Simulation summary

At the PBE0-D3(BJ)//ωB97X-D3(BJ) level, the gas-phase dissociative electron attachment e⁻ + As(OMe) → As⁻ + OCH3 (remark: not checked against measurements) shows a thermochemical threshold Eth(0 K) of 1.84 eV.